{"compound": "NiIr2", "space_group": "P-3m1", "system": "on the lattice of RuIr2", "method": "LDA", "magnetic moment [μB/atom]": 0.00}
{"compound": "VSn2I6", "space_group": "#12", "method": "r²SCAN+rVV10", "magnetic moment [μB/atom]": 0.33}